First-principles data

monoclinic NiCu2Ag2 (Cm); hybrid DFT (HSE06); volume: 13.9 Å³ per atom
orthorhombic CsMgAgS2 (Cmme), (010) biaxial strain, ε∥ = +3%, ε⊥ = 0; HISS+SOC; lowest zone-centre optic mode frequency (negative when imaginary): 14.32 cm-1
rhombohedral MnRu2Sn (R-3m); DFT-PBEsol; crystal density: 10.71 g/cm³; ⟨dNN⟩: 2.655 Å; lattice constant a: 4.354 Å; unit-cell parameter c: 10.64 Å; mean distance d_avg of the 8 nearest atoms from the Sn site: 2.664 Å
TaSi2C3 (P3m1), -1% uniaxial strain along [0001]; DFT (r2SCAN); average strain perpendicular to the loading direction: 0.181 %
orthorhombic Ti6HfNb2In3 (Cmmm), biaxially strained by +1.2% in the (001) plane; HSE12+SOC; density of states N(E) averaged over approximately EF ± 0.4 eV: 0.611 states/eV per atom; strain-induced change in total energy: 3.037 meV per atom; direction-averaged in-plane stress σip (positive for tension): 2.198 GPa
tetragonal LaYNb4Ru6 (I4/mmm); MACE-MPA-0 (machine-learned potential); volume: 17.9 Å³ per atom
trigonal Cd3HgZn2S6 (P3m1); optB88-vdW; heat of formation: -0.73 eV atom⁻¹
monoclinic Sr2TaNbO7 (Cm), biaxially strained by -1.5% in the (001) plane; DFT (r2SCAN); static relative permittivity: 9.9
hexagonal Rh4CuAl5 (P-6m2); optB86b-vdW; volume: 14.1 Å³ per atom
tetragonal NbPdGe (I4mm); DFT-PBEsol; volume: 15.5 Å³ per atom
rhombohedral FeCr2SnO6 (R3); TASK; density of states N(E) averaged over approximately EF ± 0.2 eV: 0.489 states/eV per atom; spin polarisation near the Fermi level: 100 %; largest local spin magnetic moment μ_spin: 3.927 Bohr magnetons
cubic CrPb4 (Im-3m); MACE-MPA-0 (machine-learned potential) (remark: not the ground state); volume: 30.3 Å³ per atom
TaNbSi3C5 (P3m1), at 6 GPa; DFT-PBEsol; ρ(300 K): 145.6 μΩ cm
Al4BP5 (I-4m2); DFT (r2SCAN); volume: 18.7 Å³ per atom
trigonal diiron silicide (P-3m1), under +2.25% shear between [0001] and [11-20]; DFT-PBEsol; lowest zone-centre optic mode frequency (negative when imaginary): 220.5 cm-1
tetragonal MoRu3 (I4/mmm); MACE-MPA-0 (machine-learned potential); volume: 14.5 Å³ per atom
MgZn4Te3Se2 (P1); MACE-MPA-0 (machine-learned potential); heat of formation: -0.65 eV atom⁻¹
orthorhombic ordered Zn0.25Hg0.75S0.75Te0.25 (Pmn21); DFT (r2SCAN); crystal density: 7.016 g/cm³; ⟨dNN⟩: 2.465 Å; lattice constant a: 8.328 Å; length of lattice vector b: 7.359 Å; unit-cell parameter c: 6.881 Å; mean distance d_avg of the 4 nearest atoms from the Zn site: 2.421 Å
antimonselite (antimony selenide), biaxially strained by -2% in the (010) plane; rVV10 (remark: doubtful); strain-induced change in total energy: 3.530 meV per atom
BeGaAlTe4 (I-4), +0.8% biaxial strain in the (001) plane; hybrid DFT (HSE06); lattice constant a: 5.900 Å; unit-cell parameter c: 11.70 Å; crystal density: 5.022 g/cm³; ⟨dNN⟩: 2.522 Å; minimum distance from Te to its nearest neighbors: 2.475 Å; distance from Te to its farthest first-shell neighbor: 2.643 Å
tetragonal Au2Cu2Sn (I4mm); hybrid DFT (HSE06); volume: 16.7 Å³ per atom
rhombohedral ZrNbMoP3 (R3); PET-MAD-S 1.6 (machine-learned potential); lowest zone-centre optic mode frequency (negative when imaginary): 173.9 cm-1
Ti2RuSi2 (P4/mbm); DFT (r2SCAN); crystal density: 5.787 g/cm³; ⟨dNN⟩: 2.453 Å; lattice constant a: 6.154 Å; unit-cell parameter c: 3.834 Å; mean distance d_avg of the 4 nearest atoms from the Ru site: 2.388 Å
rhombohedral BaMoF6 (R-3m); MACE-MPA-0 (machine-learned potential) (remark: doubtful: the cell is unstable against strain in DFT); second-order elastic constant C44: 13.21 GPa; Poisson's ratio (Hill): 0.326; longitudinal sound velocity vl (polycrystalline): 3.816 km s⁻¹; vt (polycrystal): 1.940 km s⁻¹; elastic Debye temperature θD: 255.7 K
tetragonal ordered KLiSe0.5Te0.5 (P4mm), under uniaxial strain of +2.4% in the [110] direction; DFT (LDA); static relative permittivity: 8.6
orthorhombic ordered ScGa0.5Al1.5 (Pmm2); DFT-PBEsol; longitudinal sound velocity vl (polycrystalline): 6.955 km s⁻¹; vt (polycrystal): 4.292 km s⁻¹; elastic Debye temperature θD: 541.3 K
tetragonal ordered Cd0.25Hg0.75Te (I-42m), under +4.5% shear between [001] and [110]; r2SCAN0 (remark: doubtful); computed band gap Eg: 0.85 eV
TaNbIn (I4mm); DFT-PBEsol; ρ(300 K): 27.6 μΩ cm
tetragonal LiCu2BiS4 (I-42m), biaxially strained by -0.75% in the (001) plane; PET-MAD-S 1.6 (machine-learned potential); strain-induced change in total energy: 0.371 meV per atom; direction-averaged in-plane stress σip (positive for tension): -0.377 GPa
Hf2B (R3m); vdW-DF3-opt2; volume: 15.9 Å³ per atom
trigonal Zr3S4Te2 (P3m1), biaxially strained by -2% in the (0001) plane; HSE06+D3(BJ); density of states N(E) averaged over approximately EF ± 0.2 eV: 0.199 states/eV per atom; strain-induced change in total energy: 8.746 meV per atom; direction-averaged in-plane stress σip (positive for tension): -3.031 GPa
tetragonal CaNiSn3 (I4mm); hybrid DFT (HSE06); lowest zone-centre optic mode frequency (negative when imaginary): 59.55 cm-1